First-principles data

Rh2P(100) covered by Ni(100)
functional: r²SCAN+rVV10
W_sep: 4.71 J/m2
minimum distance across the interface d_min: 2.46 Å
junction contact potential: 0.35 eV

film of Ti2AlN(0001) on Rb2PtC2(11-20)
functional: r²SCAN+rVV10 with HSE06 band edges
remark: this method failed a lab check: a barrier's change between two metals on one substrate
n-type SBH: 0.50 eV
p-type SBH: 0.99 eV

film of TmAu(110) on InSe(0001) (P-6m2)
functional: r²SCAN+rVV10 with HSE06 band edges
remark: this method failed a lab check: a barrier's change between two metals on one substrate; 4f levels left out
n-type SBH: 0.95 eV
p-type SBH: 0.15 eV

AlP(110) covered by Mg2Si(111)
functional: r²SCAN+rVV10
W_sep: 0.86 J/m2
minimum distance across the interface d_min: 2.44 Å
potential step due to the interface dipole: -1.69 eV

SrGeTeO6(0001) covered by Pd(111)
functional: r²SCAN+rVV10
remark: this method failed a lab check: work of separation
W_sep: 0.50 J/m2

Al0.6Nb0.4O1.9 deposited on GaN
functional: r²SCAN with hybrid band edges
remark: a learned potential made the glass; this method failed a lab check: barrier for electrons
conduction band offset (barrier for electrons): 1.515 eV

antifluorite-type Na2O(111)–CuPd(110) interface
functional: r²SCAN+rVV10 with HSE06 band edges
n-type SBH: 2.55 eV

Ti-terminated aluminium diboride-type TiB2(0001)–NiAl(110) interface
functional: r²SCAN+rVV10
W_sep: 4.32 J/m2
W_adh (upper limit 2 × metal surface energy): 4.00 J/m2
equilibrium contact angle: 0 °
equilibrium interfacial distance d0: 2.22 Å